First-principles data

Q: What does r2SCAN meta-GGA give for the Ca-Ir-Ga compound Ca2Ir3Ga [R-3m]?
A: The mean Bader charge (Ca) is 1.35 e, the mean Bader charge (Ir) is -1.01 e and the mean Bader charge (Ga) is 0.34 e.

Task: estimate the r2SCAN+U result for AlTiO3 (aluminum titanium oxide) [P1].
Answer: mean Bader charge (Al) 2.59 e, mean Bader charge (Ti) 2.04 e and mean Bader charge (O) -1.54 e

Q: What does r2SCAN meta-GGA give for the Ni-Pt compound NiPt [R-3m]?
A: The mean Bader charge (Ni) is 0.38 e and the mean Bader charge (Pt) is -0.38 e.

Q: What does r2SCAN+rVV10 give for BaSe2O5 [C2/c]?
A: The mean Bader charge (Ba) is 1.69 e, the mean Bader charge (Se) is 2.03 e and the mean Bader charge (O) is -1.15 e.